Simulation summary

Q: What does r2SCAN+rVV10 give for terbium-doped HfO₂ in the polar Pca2_1 phase, Tb on 12.5% of cation sites with compensating V_O on 3.12% of O sites (σ = 0, single SQS configuration, Hf₂₈Tb₄O₆₂)?
A: The mean Born charge of terbium is 3.98 e, the mean Born charge of hafnium is 5.14 e and the mean Born charge of oxygen is -2.58 e.